Crystal, Space group, Functional, Remark, ΔEf [eV/atom], measured
Al4As3Ga2P3, Cm, r²SCAN+D4, doubtful: it includes the strain energy of another functional's geometry, -0.60, -
Ge4NiPt7, C2/m, SevenNet-l3i5 (machine-learned potential), -, -0.36, -
Cd3S3SeSn, P4/mmm, MS2, doubtful: it includes the strain energy of another functional's geometry, -0.49, -
ordered PbMg0.5Zn0.5S2, Pmmm, OFR2, doubtful: it includes the strain energy of another functional's geometry, -0.66, -
Au2Ga2Pd3, C2/m, GGA-PBEsol, -, -0.40, -
AlAsB3Sb3, Pmm2, GGA-PBEsol, -, 0.29, -
Zr2Ag5, I4/mmm, GGA-PBEsol, -, -0.04, -
PdY, Cmcm, WC, doubtful: it includes the strain energy of another functional's geometry, -0.90, "PdY (phase not stated): formation enthalpy = -190 kJ/mol (298 K, high temperature calorimetry)"